compound, space group, system, method, electron affinity [eV]
rhombohedral iridium trifluoride (IrF3), R-3c, "(11-20)-oriented surface, film 7.4 angstroms in thickness", PBEsol, 6.53
tetragonal CsCuF3, P4/mbm, "(101)-oriented surface, film 8.4 angstroms in thickness", r2SCAN+D3(BJ), 5.12
monoclinic SnGe2SeTe2, Cm, "(010)-oriented surface, film 4.2 angstroms in thickness", HSE03, 3.79
BaAuSbSe3, P21/m, "(010) surface, 8.1 Å film", r²SCAN, 3.76